Simulation summary

HSE06 run on IGZO (InGaZnO4) (#10), Tc at the Ga position, ordered Ga/Zn rows, net charge 0, S = 2 spin state, roughly Cs-symmetric finished: net spin on all the Ga atoms = 0.03 electrons, net spin on all the In atoms = 0.01 electrons, net spin on all the O atoms = 0.68 electrons, net spin on all the Tc atoms = 3.22 electrons, net spin on all the Zn atoms = 0.05 electrons
HSE06 run on zinc-blende gallium phosphide, O–Zn complex (O_P–Zn_Ga), charge state -1, total spin 1/2, point group approx. Cs (remark: this charge is never the stable one) finished: net spin on all the Ga atoms = 0.57 electrons, net spin on all the O atoms = 0.10 electrons, net spin on all the P atoms = 0.31 electrons, net spin on all the Zn atoms = 0.02 electrons
HSE06 run on hexagonal gallium nitride, Os at the Ga position, charge state 0, total spin 1/2, point group approx. Cs finished: net spin on all the Ga atoms = 0.10 electrons, net spin on all the N atoms = 0.27 electrons, net spin on all the Os atoms = 0.64 electrons